Simulation summary

| Crystal | Space group | Method | Result |
|---|---|---|---|
| Rb3La2InO6 | C2/m | r²SCAN | hole mass (at 4° from a) 2.0 m_e; hole mass (along b) 2.5 m_e; hole mass (at 4° from the normal to the ab plane) 7.7 m_e |
| RhAgK₂Cl₆ | P3̄m1 | r2SCAN+rVV10 | hole mass (in the ab plane) 4.9 m_e; hole mass (along c) 1.7 m_e |
| FeTlRb₂O₄ | I4̄ | r2SCAN+U | hole mass (in the ab plane) 17 m_e; hole mass (along c) 35 m_e |
| PtK₂P₂ | Cmcm | r2SCAN+rVV10 | hole mass (along c) 0.14 m_e; hole mass (along b) 17 m_e; hole mass (along a) 35 m_e |
| lithium chromate(V) | P2₁2₁2₁ | r2SCAN+U | hole mass (along a) 5.1 m_e; hole mass (along c) 38 m_e |
| C₁₅H₁₈ClF₂NO | C2 | r2SCAN+rVV10 | hole mass (at 14° from [101]) 9.9 m_e |
| NpTl₃K₂O₆ | C2/m | r²SCAN | hole mass (along b) 0.83 m_e; hole mass (at 14° from the normal to the ab plane) 1.1 m_e; hole mass (at 14° from a) 1.7 m_e |
| CuTlCsCl₄ | P2₁/m | r2SCAN+rVV10 | hole mass (along b) 3.5 m_e; hole mass (at 2° from a) 9.1 m_e; hole mass (at 2° from the normal to the ab plane) 18 m_e |
| K2Na2IrO4 | P21/c | r²SCAN | hole mass (along b) 27 m_e |
| SrRb₂CsBr₅ | Immm | r2SCAN+rVV10 | hole mass (along b) 0.67 m_e |
| ZnHgCl₂ | I4/mcm | r2SCAN+rVV10 | hole mass (in the ab plane) 2.0 m_e; hole mass (along c) 0.050 m_e |
| Bi₂OS₂ | P4/nmm | r2SCAN+rVV10 | hole mass (in the ab plane) 0.14 m_e; hole mass (along c) 16 m_e |
| Rb2LiUSe4 | P2/m | r2SCAN+rVV10 | hole mass (along [10−1]) 1.6 m_e; hole mass (at 8° from [101]) 2.2 m_e; hole mass (along b) 3.3 m_e |
| PaNI | R-3m | r2SCAN+rVV10 | hole mass (in the ab plane) 6.8 m_e |
| ScBa₃B₉O₁₈ | P6₃/m | r²SCAN | hole mass (in the ab plane) 3.9 m_e |
| BaAg2SnF8 | P2/m | r²SCAN | hole mass (along b) 2.7 m_e; hole mass (along c) 25 m_e |